DFT results

Crystal; Symmetry; System; Method; Remark; Result
tetragonal Fe2Pt3Ni3; P4mm, no. 99; biaxially strained by -1% in the (001) plane; PBEsol; -; "lattice constant a 3.710 Å; lattice constant c 7.254 Å; density 14.52 g/cm³; mean distance to the nearest neighbour 2.520 Å; shortest distance from Pt to its first shell of neighbours 2.551 Å; longest distance from Pt to its first shell of neighbours 2.754 Å"
trigonal FeCoPt; P3m1, no. 156; -; r2SCAN; -; net magnetic moment 1.71 μB per atom
Ru2CuAl5; Pmm2; -; PBEsol; -; formation energy -0.42 eV per atom
rhombohedral Ba4GeSeTe4; R3m, no. 160; -; PBEsol; -; "density 5.359 g/cm³; mean distance to the nearest neighbour 3.303 Å; lattice constant a 4.758 Å; lattice constant c 57.42 Å; mean distance from the Ba site to its 6 nearest neighbours 3.427 Å"
monoclinic Ta3NbN4; C2, no. 5; +2.25% shear, axes [010] and [100]; r2SCAN; -; "hole mass (harmonic mean over directions) 0.185 m_e; energy relative to the unstrained cell 4.098 meV/atom; shear stress 5.386 GPa"
Zr2N2ClBr; -; 2D sheet; PBE; doubtful: it includes the strain energy of another functional's geometry; formation energy -1.78 eV per atom
tetragonal Ba8Sb4OH2; I4/mmm, no. 139; biaxially strained by -1.2% in the (001) plane; PBEsol; -; "hole mass (harmonic mean over directions) 0.224 m_e; energy relative to the unstrained cell 2.628 meV/atom; mean in-plane stress, positive in tension -1.050 GPa"
WC-type TaC; P-6m2, no. 187; under 3 GPa pressure; r2SCAN; doubtful: it includes the strain energy of another functional's geometry; enthalpy relative to the rocksalt structure 446.8 meV/atom
orthorhombic Ni10Zn3Si3; Amm2, no. 38; biaxially strained by +1.5% in the (010) plane; PBEsol; -; "density of states within about 0.4 eV of the Fermi level 0.529 states/eV per atom; energy relative to the unstrained cell 1.983 meV/atom; mean in-plane stress, positive in tension 1.909 GPa"
orthorhombic Fe3Co3Ni2; Pmmm, no. 47; under 6 GPa pressure; PBEsol; -; net magnetic moment 1.63 μB per atom
SnWO5; Pmn21; -2% biaxial strain in the (001) plane; PBE; -; volume 14.3 Å³ per atom
tetragonal LiMg; P4/mmm, no. 123; -; LDA (VWN); -; density of states within about 0.2 eV of the Fermi level 0.416 states/eV per atom